Simulation summary

| Formula | Space group | Functional | Remark | Result |
|---|---|---|---|---|
| monoclinic Ag<sub>5</sub>Rh<sub>2</sub>F<sub>12</sub> | C2/m | r2SCAN meta-GGA | - | E(VB) − E(VB−1) in the spin channel of the valence-band maximum 0.03 eV |
| Nb6MoFe | I4/mmm | r2SCAN meta-GGA | - | mean atoms-in-molecules (AIM) basin volume for Nb 16.8 Å^3; mean atoms-in-molecules (AIM) basin volume for Mo 18.7 Å^3; mean atoms-in-molecules (AIM) basin volume for Fe 15.4 Å^3 |
| monoclinic K<sub>2</sub>MnP<sub>2</sub>S<sub>6</sub> | P2<sub>1</sub>/c | r2SCAN+rVV10 | - | electron DOS mass m<sub>de</sub> 5.9 m0; effective density of states for electrons at T = 300 K 3.6e+20 cm^-3; energy distance to the next-lowest conduction band with the same spin orientation 0.00 eV; hole effective mass m<sub>p</sub>* 4.4 m0; valence band DOS mass 3.9 m0; effective density of states for holes at T = 300 K 1.9e+20 cm^-3 |
| SrAg2Zn2 | P4/nmm | r2SCAN meta-GGA | - | partial DOS of Sr 4d states at E<sub>F</sub> per eV and Sr atom 0.67; partial DOS of Ag 4d states at E<sub>F</sub> per eV and Ag atom 0.038; partial DOS of Zn 3d states at E<sub>F</sub> per eV and Zn atom 0.005 |
| hexagonal CoIn | P6/mmm | r2SCAN meta-GGA | metallic, and in good metals electrons carry most of the heat | ratio of bulk to shear moduli (K/G) 2.16; speed of longitudinal sound waves 4.49 km s⁻¹; transverse wave speed c<sub>T</sub> 2.40 km s⁻¹; mean sound velocity v<sub>m</sub> 2.69 km s⁻¹; Θ<sub>D</sub> 306 K; minimum lattice contribution to the thermal conductivity 0.76 W m-1 K-1 |
| ScCoRh2C | P4/mmm | r2SCAN meta-GGA | - | absorptive part of the interband relative permittivity at 0.5 eV 37; absorptive part of the interband relative permittivity at 0.75 eV 41; absorptive part of the interband relative permittivity at 1 eV 33; absorptive part of the interband relative permittivity at 1.25 eV 24; absorptive part of the interband relative permittivity at 1.5 eV 23; absorptive part of the interband relative permittivity at 2 eV 24 |
| monoclinic ScGeF<sub>7</sub> | P2<sub>1</sub>/m | r2SCAN meta-GGA | - | shortest Ge–F distance 1.74 Å; shortest Sc–F distance 2.01 Å |
| rhombohedral Ba<sub>2</sub>BN<sub>2</sub>Cl | R-3m | r2SCAN + SOC | - | magnitude of the valence-band spin splitting 0.00 meV; VB spin-splitting coefficient α 0.00 eV Å; magnitude of the conduction-band spin splitting 0.00 meV; coefficient α of the linear-in-k spin splitting in the conduction band 0.00 eV Å |